DFT results

formula; symmetry; system; functional; remark; result
Mo(110) with half a monolayer of O adsorbed at three-fold hollows in a (2×1) pattern; -; "surface Mo atom (bonded to O and 10 Mo, and to 2 C of the adsorbate; 1.0 Å below the adsorbate-free surface's top heavy atom) beside intact adsorbed tricarbonyl(1,3-cyclohexadiene)ruthenium, surface coverage 0.89 nm⁻²"; PBEsol ΔSCF on r2SCAN+rVV10 geometries; "its lab check passed, but had no case like this; a bond of the surface opens"; "core-level Mo 3d5/2 binding energy (from the Fermi level, calibrated to one measured line) 228.28 eV; core-level Mo 3d5/2 binding-energy shift (relative to the substrate's own line) 0.39 eV"
Si–Si bond rupture in aqueous medium with NH2O⁻ as the etching species (silicon represented by the cluster SiHF2–SiH3); -; 3 additional explicit water molecules, 1 M etchant, associative mechanism; ωB97M-V/SMD//B3LYP-D4; "this method missed its lab check; no saddle was found, so a constrained structure stands in for it"; electronic energy of the first transition state relative to the separated reactants (Si-O forms) -24.9 kJ/mol
non-crystalline In-Zn oxide of metal composition In:Zn = 5:1; -; "O atom (bonded to 3 In and 1 Zn; 3.58 Å from the defect) at an O vacancy (charge +2; the missing O was bonded to 3 In; nearest metals In at 1.9 Å, In at 2.1 Å, In at 3.0 Å, In at 3.6 Å and In at 3.7 Å)"; LAK on r2SCAN geometries; "such values missed their lab check; a learned potential made the glass; includes a lasting rearrangement of the glass"; quadrupole coupling C_Q of ¹⁷O -2.71 MHz
supported Nb3 cluster on low-cristobalite SiO2(101) covered with OSiMe3 at 2.4 groups/nm² and OH at 2.4 groups/nm²; -; lowest total energy among the structures sampled, no cluster-surface reaction; rev-vdW-DF2; "the same calculation in r2SCAN+rVV10 missed its lab check; may include a change of the surface itself; an atom lies within the surface; rests on an intact structure that is metastable against reacting with the surface; the program warned about an electronic state"; binding energy per atom against free atoms (positive if bound) 3.74 eV
wurtzite GaN; P63mc; B on Ga's site next to interstitial Ga, charge 0, spin 1/2, about Cs symmetry, nucleus: Ga with 3 N at 1.93 to 1.95 Å and 1 B at 2.02 Å, 2.74 Å from the atom with the most spin; r2SCAN on HSE06 geometries; "the isotropic part lacks core polarization; in a test radical the isotropic part was over 25% off the all-electron value"; "isotropic ⁶⁹Ga hyperfine coupling a 905 MHz; axial ⁶⁹Ga hyperfine coupling b (A∥ = a + 2b) 61.2 MHz"
diamond-cubic Ge; Fd-3m, no. 227; pair made of substitutional antimony and a monovacancy, at the measured lattice, charge -2, spin 1/2, about Cs symmetry, nucleus: Ge with 4 Ge at 2.45 to 2.46 Å, 4.28 Å from the atom with the most spin, mean of 2 alike; PBEsol on HSE06 geometries; probably depends on the cell's size; net spin on the atom (in its Voronoi cell) 0.017 electrons
amorphous indium gallium zinc oxide with an atomic ratio of In:Ga:Zn = 2:1:2; -; "O atom (bonded to 2 In, 1 Ga and 1 Zn; 3.06 Å from the defect) at an O vacancy holding one H (charge +1; as H on metal; the missing O was bonded to 1 In and 3 Zn; nearest metals Zn at 1.9 Å, Zn at 2.3 Å, Zn at 2.5 Å, In at 2.8 Å and Zn at 3.8 Å)"; r²SCAN; "such values missed their lab check; a learned potential made the glass"; "quadrupole coupling C_Q of ¹⁷O -2.03 MHz; field-gradient asymmetry η 0.30"
amorphous indium gallium zinc oxide with an atomic ratio of In:Ga:Zn = 1:1:2; -; "O atom (bonded to 1 In and 2 Ga; 3.02 Å from the defect) at an O vacancy (charge 0; the missing O was bonded to 2 Ga and 1 Zn; nearest metals Ga at 1.5 Å, Ga at 1.7 Å, Zn at 2.0 Å, Zn at 3.5 Å and Ga at 3.6 Å)"; LAK on r2SCAN geometries; "such values missed their lab check; a learned potential made the glass"; quadrupole coupling C_Q of ¹⁷O 4.78 MHz